First-principles data

At the DFT-HSE06 level, a zirconium-for-titanium substitution (Zr(Ti)) in NiAs-type TiS (site fraction 1/18) shows a substitution energy of -0.07 eV. At the DFT-r2SCAN level, a phosphorus-for-carbon substitution (P(C)) (site 2 of 4) in SnSi5C6 (R3, rhombohedral) (site fraction 1/24) shows a substitution energy of 2.57 eV. At the rVV10 level, a germanium-for-aluminum substitution (Ge(Al)) in AlSBr (C2/m, monoclinic) (site fraction 1/12) shows a substitution energy of 2.85 eV. At the DFT-HSE06 level, a bismuth-for-chromium substitution (Bi(Cr)) (site 2 of 2) in RbCrCl3 (C2/c, monoclinic) (site fraction 1/8) (remark: not the ground state) shows a substitution energy of 2.68 eV. At the DFT-PBEsol level, a lead-for-indium substitution (Pb(In)) in chalcopyrite AgInS2 (site fraction 1/8) shows a substitution energy of 1.31 eV. At the PET-MAD-S 1.6 (machine-learned potential) level, Ba substituting for La in LaPtAs (P-6m2) (1 in 12) shows a substitution energy of 1.12 eV. According to DFT-HSE06, a germanium-for-gallium substitution (Ge(Ga)) in PdNiGa (P4/nmm, tetragonal) (site fraction 1/8) has a substitution energy of -0.28 eV. According to DFT-r2SCAN, a silicon-for-antimony substitution (Si(Sb)) (next to 1 Ga and 3 In) in In3Ga2AlSb6 (Pm, monoclinic) (site fraction 1/12) has a substitution energy of 1.09 eV. According to vdW-DF, a silver-for-hafnium substitution (Ag(Hf)) (8-fold site) in Hf5Ge3 (P6_3/mcm, hexagonal) (site fraction 1/20) (remark: doubtful: it includes the strain energy of another functional's geometry) has a substitution energy of 1.74 eV. According to SevenNet-l3i5 (machine-learned potential), Rh substituting for Al in Sr2AlNbO6 (Fm-3m) (1 in 4) has a substitution energy of 6.23 eV. At the r2SCAN+rVV10 level, a selenium-for-arsenic substitution (Se(As)) in Sc2PAs (P4/mmm, tetragonal) (site fraction 1/8) shows a substitution energy of -1.15 eV. According to mBEEF, Mo substituting for Si in Mg2SiO4 (Cmc21) (1 in 6) (remark: doubtful: it includes the strain energy of another functional's geometry) has a substitution energy of 3.31 eV. According to r2SCAN+rVV10, a cobalt-for-manganese substitution (Co(Mn)) in Sc2MnRh5B2 (P4/mbm, tetragonal) (site fraction 1/4) (remark: not the ground state) has a substitution energy of 0.92 eV. At the DFT-r2SCAN level, Al substituting for In in Ba2AuInO4 (P4/mmm) (1 in 4) shows a substitution energy of -3.58 eV. According to SCAN+rVV10, a molybdenum-for-germanium substitution (Mo(Ge)) in rutile GeO2 (P4_2/mnm, tetragonal) (site fraction 1/16) (remark: doubtful: it includes the strain energy of another functional's geometry) has a substitution energy of 0.15 eV. At the r2SCAN-L level, an antimony-for-tin substitution (Sb(Sn)) (next to 2 S and 4 Se) in HfSnSSe3 (P2/m, monoclinic) (site fraction 1/4) (remark: doubtful: it includes the strain energy of another functional's geometry) shows a substitution energy of 0.56 eV. According to DFT-r2SCAN, a nickel-for-platinum substitution (Ni(Pt)) (11-fold site) in Pt2Ge (P31m, trigonal) (site fraction 1/18) has a substitution energy of 0.31 eV. At the DFT-HSE06 level, a calcium-for-lanthanum substitution (Ca(La)) (15-fold site) in La4Pd2Sn5 (C2/m, monoclinic) (site fraction 1/12) shows a substitution energy of 0.87 eV. At the optB88-vdW level, a zirconium-for-lanthanum substitution (Zr(La)) (site 2 of 3) in La5NS4 (C2/m, monoclinic) (site fraction 1/15) (remark: doubtful: it includes the strain energy of another functional's geometry) shows a substitution energy of 0.98 eV. At the GAM level, a tellurium-for-arsenic substitution (Te(As)) (site 1 of 2) in Al2PAs (C222, orthorhombic) (site fraction 1/12) (remark: doubtful: it includes the strain energy of another functional's geometry) shows a substitution energy of 1.38 eV. According to PET-MAD-S 1.6 (machine-learned potential), a gallium-for-tin substitution (Ga(Sn)) in SnInO4 (I-4m2, tetragonal) (site fraction 1/5) has a substitution energy of 2.03 eV. According to rVV10, a gallium-for-antimony substitution (Ga(Sb)) (3-fold site) in Sb2AsS2 (C2/m, monoclinic) (site fraction 1/12) has a substitution energy of 0.13 eV. According to DFT-HSE06, Pd substituting for Ag in Mg3La4Ag (P4/mmm) (1 in 4) has a substitution energy of -1.17 eV. According to DFT-HSE06, a platinum-for-cobalt substitution (Pt(Co)) in MgZrIrCo (F-43m, cubic) (site fraction 1/8) (remark: doubtful: it includes the strain energy of another functional's geometry) has a substitution energy of -6.51 eV.